| Crystal | System | Theory | Result |
|---|---|---|---|
| solid Fe(C11H16N)2 (C11H16N has SMILES c1cc[c-](CN2CCCCC2)c1) | molecular crystal, space group P21/c, 2 formula units per primitive cell | rev-vdW-DF2 | mean Fe-C bond length 2.042 Å; shortest intermolecular N-H contact 2.40 Å; shortest intermolecular C-H contact 2.66 Å; shortest intermolecular H-H contact 2.12 Å |
| solid Fe(C7H7O2)2 (C7H7O2 has SMILES COC([O-])=C1C=CC=C1) | molecular crystal, space group C2/c, 4 formula units per primitive cell | rev-vdW-DF2 | mean Fe-C bond length 2.037 Å; shortest intermolecular O-H contact 2.29 Å; shortest intermolecular C-C contact 3.34 Å; shortest intermolecular C-H contact 2.77 Å; shortest intermolecular Fe-O contact 4.37 Å |